DFT results

When the reaction TaH* → Ta* + H* on N-terminated ε-TaN(10-11) is calculated with rev-vdW-DF2, the Ta-H distance in the transition state (breaking bond) is 2.77 Å, the magnitude of the transition state's imaginary frequency (rigid slab) is 395 cm-1, the net Bader charge on the adsorbate in the transition state is 0.35 e and the zero-point correction to the forward barrier is -0.07 eV. We ran rev-vdW-DF2 on adsorbed TaH(CH3)3Cl + adsorbed H → adsorbed Ta(CH3)3Cl + adsorbed H2 on Al-terminated Al3Ta(110) (remark: the saddle is only one stage's, and another may be higher; DFT didn't follow the whole path) and found that its Ta-H distance in the transition state (breaking bond) is 2.19 Å, its H-H distance in the transition state (forming bond) is 0.79 Å, its magnitude of the transition state's imaginary frequency (rigid slab) is 279 cm-1, its net Bader charge on the adsorbate in the transition state is -1.71 e and its zero-point correction to the forward barrier is 0.03 eV. When adsorbed TaH2 + adsorbed H → adsorbed TaH + adsorbed H2 on Si-terminated TaSi2(10-12) is calculated with rev-vdW-DF2, the Ta-H distance in the transition state (breaking bond) is 2.34 Å, the H-H distance in the transition state (forming bond) is 1.08 Å, the magnitude of the transition state's imaginary frequency (rigid slab) is 779 cm-1, the net Bader charge on the adsorbate in the transition state is 0.19 e and the zero-point correction to the forward barrier is -0.11 eV.